Computed values

compound; space group; case; functional; remark; ΔE_N (RPBE) [eV]
CoNi2; Immm; (110) surface; RPBE; -; 0.08
MnCoGe; P6_3mc; (0001) surface; RPBE; -; 0.00
Ta6Nb; R-3; -; RPBE; −2.69 eV on another face; -2.45
Mn3CuAl4; Pmmm; (112) surface; RPBE; -; -0.49
Ta5Nb5Mo2; C2/m; -; RPBE; -; -2.52
Rb2MnAs2; Ibam; (010) surface; RPBE; relaxed again to a volume 9% larger than its try's; 0.89
Zr2ZnGa3; Cm; (31-1) surface; RPBE; -; -0.99
Hf2Zr2Co2In5; P2/m; (001) surface, slab: large; RPBE; -; -1.36
rock-salt TaC; -; (100) surface; RPBE; -; 0.35
PrPdSn; Pnma; (101) surface; RPBE; -; -0.04
HfTaC2; R-3m; (10-14) surface; RPBE; -; 0.44
HfGa2; I41/amd; (116) surface, slab: large; RPBE; -; -1.20
CaMnC; P4_2/nnm; (100) surface; RPBE; -; -1.95
UCoNi; Imma; (010) surface; RPBE; -; -1.52
Hf3ZrN2; Pm; slab: large; RPBE; −2.84 eV and −2.16 eV on other faces; -3.28
cubic MnV2O4; -; (311) surface, slab: large; RPBE; -; -1.29